Within r²SCAN shifted to the HSE06 gap, HoO4Sb (P21/c) is found to have a refractive index in the long-wavelength limit of 1.94, an ion-clamped dielectric constant of 3.77, a refractive index at 589 nm of 1.97, a long-wavelength Δn of 0.044, a birefringence value (Δn) at λ = 589 nm of 0.045 and a Vd of 41.
H4SeSi (Amm2) was studied in r²SCAN+rVV10 shifted to the HSE06 gap, where its refractive index in the long-wavelength limit equals 1.81, its ion-clamped dielectric constant equals 3.26, its refractive index at 589 nm equals 1.85, its long-wavelength Δn equals 0.293, its birefringence value (Δn) at λ = 589 nm equals 0.331 and its Vd equals 25.
Within r²SCAN+U+rVV10 shifted to the HSE06 gap, Cl2CrO2Sc (Pmm2) is found to have a refractive index in the long-wavelength limit of 1.94, an ion-clamped dielectric constant of 3.75, a refractive index at 589 nm of 1.99, a long-wavelength Δn of 0.098, a birefringence value (Δn) at λ = 589 nm of 0.103 and a Vd of 26.
Within r²SCAN+rVV10 shifted to the HSE06 gap, Cl6NaRb2Rh (P-3m1) is found to have a refractive index in the long-wavelength limit of 1.77, an ion-clamped dielectric constant of 3.14, a refractive index at 589 nm of 1.81, a long-wavelength Δn of 0.009, a birefringence value (Δn) at λ = 589 nm of 0.012 and a Vd of 24.
Within r²SCAN+U shifted to the HSE06 gap, CrLiO4V (Imma) is found to have a refractive index in the long-wavelength limit of 2.14, an ion-clamped dielectric constant of 4.58, a refractive index at 589 nm of 2.22, a long-wavelength Δn of 0.160, a birefringence value (Δn) at λ = 589 nm of 0.190 and an absorption threshold for vertical transitions at α = 1 μm⁻¹ of 2.80 eV.
BaS4SrTi (P21/m) was studied in r²SCAN+rVV10 shifted to the HSE06 gap, where its refractive index in the long-wavelength limit equals 2.29, its ion-clamped dielectric constant equals 5.24, its refractive index at 589 nm equals 2.43, its long-wavelength Δn equals 0.023, its birefringence value (Δn) at λ = 589 nm equals 0.033 and its Vd equals 11.
Within r²SCAN+U shifted to the HSE06 gap, manganese(III) arsenate (MnAsO4) (Cmmm) is found to have a refractive index in the long-wavelength limit of 2.09, an ion-clamped dielectric constant of 4.38, a refractive index at 589 nm of 2.15, a long-wavelength Δn of 0.284, a birefringence value (Δn) at λ = 589 nm of 0.298 and a Vd of 23.
NiO8S2Sn (C2/m) was studied in r²SCAN+U shifted to the HSE06 gap, where its refractive index in the long-wavelength limit equals 1.80, its ion-clamped dielectric constant equals 3.23, its refractive index at 589 nm equals 1.83, its long-wavelength Δn equals 0.038, its birefringence value (Δn) at λ = 589 nm equals 0.037 and its Vd equals 38.